Simulation summary

Task: estimate the r2SCAN with HSE06 band edges result for $\mathrm{O_{P}}$ in Zn$_{2}$Ge$_{2}$As$_{3}$P in C2.
Answer: unpaired electron number in the q = +1 state 0.00, unpaired electron number in the q = 0 state 1 and unpaired electron number in the q = -1 state 0.00

In the lab, SiC (4H, P63mc) shows an electron affinity of 3.5 eV (300 K).
Q: What does r²SCAN give for a (10$\bar{1}$4)-oriented surface of 57R-SiC (terminated by Si (out of Si$_{2}$C), with a half layer of C, Si (out of SiC$_{2}$), C, a half layer of Si$_{4}$C$_{4}$, Si, SiC, C (out of SiC), Si (out of SiC), C, Si$_{3}$C$_{4}$ (out of Si$_{4}$C$_{4}$) and Si beneath, from the bulk band edges)?
A: The E$_{vac}$ − E$_{CBM}$ is 3.46 eV.